First-principles data

| crystal | system | method | remark | log10(equilibrium coverage) of the molecularly adsorbed species at 250 °C, as a fraction of sites and with reactions neglected |
|---|---|---|---|---|
| bare (111) face of copper | bis(ethylcyclopentadienyl)ruthenium adsorbed on a full inhibitor layer of aniline (bound by aniline → C6H6N* + ½ H2; 5.4 per nm²), less one molecule per cell,, 1.48 nm² surface unit cell, gas-phase pressure of 10 Pa | transition-state theory on optB88-vdW//r2SCAN+rVV10 | not checked against measurements; with estimated vibrations | -6.6 |
| amorphous HfO$_{2}$ surface with an OH density of 6.7 nm⁻² | bis(ethylcyclopentadienyl)ruthenium adsorbed on a full inhibitor layer of 3-hexyne (bound by hexyne + H* → C6H11*; 2.5 per nm²), less one molecule per cell,, 1.19 nm² surface unit cell, gas-phase pressure of 10 Pa | transition-state theory on ωB97M-V//r2SCAN+rVV10 | not checked against measurements; crowded by its periodic images; one patch of a glass that a learned potential made; with estimated vibrations | -4.0 |
| pristine TiN(100) | tricarbonyl(trimethylenemethane)ruthenium adsorbed on a full inhibitor layer of pivalic acid (bound by tBuCOOH → C5H9O2* + ½ H2; 3.9 per nm²), 1.78 nm² surface unit cell, gas-phase pressure of 10 Pa | transition-state theory on optB88-vdW//r2SCAN+rVV10 | not checked against measurements; its electronic state is in doubt; the reference layer relaxed to a lower form; with estimated vibrations | -9.7 |
| bare (0001) face of ruthenium | trihydrido(trimethylamine)aluminium adsorbed on a full inhibitor layer of aniline (bound by aniline → C6H6N* + ½ H2; 1.9 per nm²), 1.57 nm² surface unit cell, gas-phase pressure of 10 Pa | transition-state theory on r2SCAN+rVV10 | not checked against measurements; with estimated vibrations | 0.0 |
| hydroxylated m-ZrO$_{2}$($\bar{1}$11), bridging OH coverage 4.5 nm⁻² | MoOCl4 adsorbed, 1.33 nm² surface unit cell, gas-phase pressure of 10 Pa | transition-state theory on r2SCAN+rVV10 | not checked against measurements; includes a rearrangement of the surface | 0.0 |
| bare (110) face of molybdenum | dicarbonyl(cyclopentadienyl)(ethyl)ruthenium adsorbed, 1.12 nm² surface unit cell, gas-phase pressure of 10 Pa | transition-state theory on r2SCAN+rVV10 | - | 0.0 |
| Si0.5Ge0.5(100)-(2×1), with one Cl on each dimer atom | B2H6 adsorbed, 1.22 nm² cell, gas at 10 Pa | transition-state theory on rev-vdW-DF2//r2SCAN+rVV10 | not checked against measurements; one random arrangement of the alloy | -8.8 |
| bare (110) face of tungsten | tetrakis(dimethylamido)hafnium adsorbed on a full inhibitor layer of (diethylamino)trimethylsilane (bound by SiMe3(NEt2) → SiC7H18N* + ½ H2; 2.0 per nm²), 1.48 nm² surface unit cell, gas-phase pressure of 10 Pa | transition-state theory on r2SCAN+rVV10 | not checked against measurements; with estimated vibrations | -8.0 |